Simulation summary

gas-phase complex formed between WOF4 and HF prior to the addition step that gives W(OH)F5, S = 0; ωB97X-D3(BJ); H–F distance (bond broken in the reaction): 0.94 Å; MBO of the H–F bond that breaks in the reaction: 0.92; r(W–F) for the bond made in the reaction: 2.50 Å; MBO(W–F) for the bond formed during the reaction: 0.16; r(H–O) for the bond made in the reaction: 4.53 Å; MBO(H–O) for the bond formed during the reaction: 0.00
SiC (F-43m), Al_Si at the perfect screw dislocation, Burgers vector 1/2⟨110⟩, line along ⟨110⟩, core structure: glide set, reconstructed with a double period, one defect per 12.3 Å of line; r2SCAN meta-GGA; nearest-neighbour distance of Al in the bulk, charge state -1: 1.97 Å; Löwdin partial charge of Al in the bulk for the -1 charge state: 0.82 e
monoclinic HfO2 (P2_1/c), niobium–vacancy defect pair (Nb(Hf)–Vac(O)), charge -1, spin 1, on the O site with 4 Hf at a mean 2.20 Å, about C1 symmetry, nucleus: Hf with 6 O at 2.00 to 2.27 Å, 3.28 Å from the atom with the most spin; HSE06 hybrid DFT (remark: hardly checked against measurements for such a metal; the isotropic part lacks core polarization); smallest-magnitude principal value of the ¹⁷⁷Hf hyperfine tensor: -10.5 MHz; ¹⁷⁷Hf A-tensor eigenvalue of intermediate magnitude: -10.8 MHz; ¹⁷⁷Hf principal hyperfine coupling constant (largest in magnitude): -13.4 MHz
SiHCl3* → SiHCl2* + Cl* on Br-precovered, Si-terminated tetragonal MoSi2(112) (6.5 Br/nm²), 1.24 nm² of surface per periodic cell; rev-vdW-DF2 (remark: the layer has a lower arrangement that the search missed; the barrier may be too high, as the path starts above the reactants' lowest state; the surface itself rearranges; counts from the reactant's rearranged layer; the top may be too high, as its layer is in a higher form than the reactant's); Si-Cl bond length in the transition state (breaking bond): 2.35 Å; magnitude of the imaginary frequency at the transition state in the rigid-slab approximation: 70 cm^-1; net charge on the adsorbate at the saddle point (Bader partitioning): -0.39 e; zero-point energy contribution to the forward activation barrier: -0.03 eV
cleavage of the Al–N bond by aqueous OH⁻ in the AlCl2(H2O)-NHAl(OH)2(H2O) cluster model of AlN, hydrolysis reaction, 3 additional explicit waters, etchant concentration 1 mol/L; ωB97M-V/SMD//B3LYP-D4 (remark: this method missed its lab check; includes the metal's uptake of water; the metal may hold too few waters; forms with a further bridge, which can be much lower, were left out); electronic energy of the pre-reaction complex with respect to the separated reactants: -154.2 kJ/mol; electronic energy of the Al–N bond-breaking TS with respect to the isolated reactants: -97.8 kJ/mol; E_el(product complex) − E_el(separated reactants): -196.7 kJ/mol
bare Mo(110), band of the C-H stretch of CH3 bonded to Ga and Mo (the higher in wavenumber of 2 such; one mode per cell) at the reacting site after the step GaMe3 → GaMe2* + Me*, 1.1 nm² cell; DFT (PBEsol) (remark: such values missed their lab check in r2SCAN+rVV10; the product may have lower forms); vibrational frequency in the harmonic approximation: 2966 cm^-1
ordered Ga0.875Al0.125As (F-43m), gold substituting for aluminum (Au(Al)), alloy with ordered site occupancies; r2SCAN with HSE06 band edges (remark: spin-orbit coupling matters here, and is left out; less sure for a partly filled d or f shell); transition level ε(-/2-) measured from the VBM: 0.94 eV; transition level ε(-/2-) measured down from the CBM: 0.54 eV
β-Ga2O3 (C2/m), Li on Ga's site, charge +1, spin 3/2, on the Ga site with 4 O at a mean 1.84 Å, about Cs symmetry, nucleus: Ga with 6 O at 1.93 to 2.06 Å, 4.39 Å from the atom with the most spin, mean of 2 alike; DD-PBE0 on HSE06 geometries (remark: the ground state is unsure; the isotropic part lacks core polarization); gallium-69 contact hyperfine constant: -18.9 MHz; anisotropic part (A∥ − a_iso)/2 of the ⁶⁹Ga hyperfine interaction: -0.21 MHz
dissociation of adsorbed CHCHCHCC into adsorbed CHCHCC and CH on the Al-terminated Ni2Al3(10-11) surface; RPBE//rev-vdW-DF2; activation barrier relative to the adsorbed reactant: 1.67 eV
amorphous ternary oxide containing gallium and zinc in a mole ratio of 5 to 1, Zn atom (bonded to 4 O at 1.92 to 2.24 Å), quenched structure 4, no defects; r2SCAN with semicore states (remark: such values missed their lab check; a learned potential made the glass; the sign means little, as η is near 1); QCC C_Q for Zn-67: -21.7 MHz
MgO, boron–nitrogen defect pair (B(Mg)–N(O)), charge 0, Cs symmetry, local vibrational mode: the 2nd highest of 4; RPBE at r2SCAN's lattice (remark: its lab check passed, but had no case like this); vibrational frequency in the harmonic approximation: 924 cm^-1
Cl-terminated Si(111) (one Cl per top-layer Si atom), Cl atom (bonded to Si of the surface) of reacted ClF3 (split into Cl (on Si), 2 × F (on Si) and Cl2FSi (with Cl2Si from the slab, with no bond to the surface)), adsorbed at a surface density of 0.87 × 10¹⁴ per cm²; r2SCAN ΔSCF on r2SCAN+rVV10 geometries (remark: not checked against measurements; other products may be lower); ΔE_B(Cl 2p3/2) relative to Cl bound to 3 F in ClF3(g): -8.36 eV; Cl 2p3/2 initial-state shift vs. Cl bound to 3 F in ClF3(g): -5.15 eV; final-state effect on the Cl 2p3/2 core-electron binding energy shift from Cl bonded to 3 F in gaseous ClF3: -3.21 eV